First-principles data

* MoNBr* → MoN* + Br* on the Mo/N-terminated β-Mo2N(001) surface: optB88-vdW//rev-vdW-DF2 (remark: this method puts whole depositions too far uphill) energy of reaction with all species adsorbed separately 0.42 eV
* iridium (space group Fm-3m), In_Ir at the 60° 1/2⟨110⟩ dislocation, dislocation with b = 1/2⟨110⟩ lying along ⟨110⟩ in the (111) slip plane, defect–image distance 8.1 Å along the line: PBEsol nearest-neighbor distance of In in the bulk 2.73 Å, Lowdin charge of In, bulk -0.73 e
* clean Ru(0001), surface Ru atom (bonded to 9 Ru, and to W of the adsorbate; level with the adsorbate-free surface's top heavy atom) beside the adsorbed product of the step WF6 → WF5* + F*, θ = 0.99 nm⁻²: r2SCAN on r2SCAN+rVV10 geometries (remark: the product may have lower forms) Bader effective charge of ruthenium in the ground state -0.20 e, Q_Bader of Ru (final state, incl. core-hole charge) -0.49 e
* gaseous P(OEt), name: ethoxophosphorus: ωB97M-V without VV10//ωB97X-D3(BJ) dipole moment 1.95 D
* Mo(110), with half a layer of O in threefold hollows (2×1), C atom (bonded to 3 H and Ga, and to Mo of the surface) of intact adsorbed GaMe3, coverage 0.89 per nm²: r2SCAN+rVV10 (remark: at best metastable, as a reacted form is lower) minimum C–H bond length 1.09 Å, longest C-H bond distance 1.13 Å, C–Ga bond length 2.14 Å, C(adsorbate)-Mo(surface) bond distance 2.43 Å, z − z(top heavy atom of the adsorbate-free surface) 1.4 Å
* a random hcp Ru0.667Mo0.333 alloy: r2SCAN mean QTAIM (Bader) charge of Ru -0.29 e, mean QTAIM (Bader) charge of Mo 0.58 e
* CHCHNH adspecies on the Si termination of NiSi2(111): RPBE//rev-vdW-DF2 (remark: the same calculation in rev-vdW-DF2 missed its lab check) formation energy (gas-phase references: CH4, NH3, H2) 2.82 eV
* otherwise clean Si(001)-2×1, with one Sb atom just under the site, reaction Cl* + H* → HCl(g) (recombinative desorption) at the two atoms of one dimer (Si-Cl and Si-H), 2.36 nm² cell: HSE06-D3(BJ)//r2SCAN+rVV10 (remark: r2SCAN+rVV10 missed its lab check on barriers; a lower path may exist; its electronic state is in doubt; no saddle was found) barrier height 2.92 eV